DFT results

At the SevenNet-0 (machine-learned potential) level, the (11-20) TaNbC surface (space group P3m1) (7.8 Å film) shows a surface energy per unit area of 3.0 J/m^2.
According to r2SCAN meta-GGA, the (11-20) RbGdO2 surface (space group R-3m) (7.0 Å film) has a magnetic moment per atom of 1.8 μB/atom.
At the r2SCAN meta-GGA level, V_{Cl}× (site 5 of 5) in La2Cl5At (space group Pm) (32-atom cell, from the pure elements) shows a formation energy E_f of 4.2 eV.
At the DFT (PBEsol) level, B_{C} in Si7C (space group I-42m) (1 in 8) shows a substitution energy of 0.2 eV.
At the DFT (PBEsol) level, the (1 1 1) fluorite-type RaF2 surface (11.0 Å film) shows an electron affinity of 1.3 eV.
At the PET-OMat-S+D3(BJ) (machine-learned potential) level, Mg2Cd2HgSeTe4 (space group C2) shows a formation energy of -0.5 eV/atom.
According to HSE06 hybrid DFT, NiNb2S6 (space group C2/m) has a calculated band gap E_g of 0.0 eV.
According to rVV10, MgTi (space group P4/nmm) has a density of states within about 0.2 eV of the Fermi energy of 0.603 states/eV per atom and a mean magnitude of the group velocity on the Fermi surface of 2.870 10⁵ m/s.